DFT results

Ga₂InPSb₂ (P3m1), Cd replacing Ga (CdGa) (site 1 of 4), 1 in 12; BEEF-vdW; theoretical energy of the lowest unoccupied state relative to the highest occupied state 0.000 eV
Sn₃Ge₅SeTe₇ (P1), Al replacing Ge (AlGe) (site 5 of 5), 1 in 10; r2SCAN; theoretical energy of the lowest unoccupied state relative to the highest occupied state 0.000 eV
VTa₂O₆ (P4₂/mnm), Bi replacing vanadium (Bi_V), 1 in 4; PBEsol (remark: not the ground state; doubtful: the moment doesn't fit the electron count, so bands are partly filled on this k-mesh); theoretical energy of the lowest unoccupied state relative to the highest occupied state 0.000 eV; theoretical largest E_g near the Fermi energy 0.214 eV
In6GaN7 (I-4m2), As substituting for N (site 1 of 4), 7.14% As; HSE06; theoretical energy of the lowest unoccupied state relative to the highest occupied state 0.104 eV
laitakarite (Bi₄Se₃) (R3̄m), Te replacing Se (TeSe) (3-fold site), 1 in 12; optB88-vdW; theoretical energy of the lowest unoccupied state relative to the highest occupied state 0.000 eV
Hf₃Sr₂BaO₉ (P4/mmm), Y replacing Hf (YHf) (site 1 of 2), 1 in 6; DD-RSH-CAM; theoretical energy of the lowest unoccupied state relative to the highest occupied state 0.000 eV
Ta₆Mg₃O₁₁ (P3̄m1), P replacing O (PO) (next to 4 Ta), 1 in 22; BEEF-vdW; theoretical energy of the lowest unoccupied state relative to the highest occupied state 0.000 eV
Hg3ZnTe4 (R3m), In substituting for Zn, 1 in 4; HLE16; theoretical energy of the lowest unoccupied state relative to the highest occupied state 0.000 eV
Ge7Si7C2 (P1), In substituting for Si (site 2 of 7), 1 in 14; HSE06; theoretical energy of the lowest unoccupied state relative to the highest occupied state 0.000 eV
Ga₈Te₃Se₅ (Pm); rVV10; theoretical energy of the lowest unoccupied state relative to the highest occupied state 0.071 eV
Ga₈P₃As₃Sb₂ (Amm2), neutral As vacancy (VAs) (site 1 of 2), 32-atom cell; LDA; theoretical energy of the lowest unoccupied state relative to the highest occupied state 0.000 eV
B8 BaO, Lu replacing Ba (LuBa), 12.5% Lu; vdW-DF-cx; theoretical energy of the lowest unoccupied state relative to the highest occupied state 0.000 eV
Al₄ScN₅ (Cm), C replacing N (CN) (site 4 of 5), 1 in 15; mTASK; theoretical energy of the lowest unoccupied state relative to the highest occupied state 2.002 eV
NiMnAc₂O₆ (C2/m), Zn replacing Mn (ZnMn), 1 in 4; HSE06; theoretical energy of the lowest unoccupied state relative to the highest occupied state 0.680 eV; total spin moment m_s of the cell 15 Bohr magnetons; largest local magnetic moment (spin contribution) 2.846 Bohr magnetons
MoW₃S₆Te₂ (P6̄m2), neutral Te-on-W antisite defect (TeW) (next to 6 S), 36-atom cell; rev-vdW-DF2; theoretical energy of the lowest unoccupied state relative to the highest occupied state 0.000 eV
Ga₂In₂PAs₃ (C2), Ge replacing As (GeAs) (site 1 of 2), 1 in 12; HSE06; theoretical energy of the lowest unoccupied state relative to the highest occupied state 0.000 eV
In₆N₄PAs (P3m1), O replacing N (ON) (site 3 of 4), 1 in 12; PBEsol; theoretical energy of the lowest unoccupied state relative to the highest occupied state 0.000 eV
Sn₃Ge₅S₃Te₅ (Pm), Sb replacing Te (SbTe) (site 2 of 5), 10% Sb; LDA; theoretical energy of the lowest unoccupied state relative to the highest occupied state 0.000 eV
Zn₂Hg₃Mg₂SbTe₆ (P1), far pair; HSE06; theoretical energy of the lowest unoccupied state relative to the highest occupied state 0.000 eV
SnZrS₂Se₂ (Cc); PBEsol; theoretical energy of the lowest unoccupied state relative to the highest occupied state 0.000 eV
AlGa₂B₅N₈ (R3m), As replacing N (AsN) (site 7 of 8), 12.5% As; HSE06; theoretical energy of the lowest unoccupied state relative to the highest occupied state 0.000 eV
CuNb2O6 (P-1), Ag substituting for Cu, 1 in 4; HISS (remark: not the ground state); theoretical energy of the lowest unoccupied state relative to the highest occupied state 3.115 eV; total spin moment m_s of the cell 2 Bohr magnetons; largest local magnetic moment (spin contribution) 0.807 Bohr magnetons
Ga₄NP₂As (Pm), neutral P vacancy (VP) (site 1 of 2), 32-atom cell; r²SCAN+D3(BJ)-ATM; theoretical energy of the lowest unoccupied state relative to the highest occupied state 0.000 eV
AlTi₄N₃ (P6₃/mmc), Pd replacing Al (PdAl), 12.5% Pd; HSE06; theoretical energy of the lowest unoccupied state relative to the highest occupied state 0.000 eV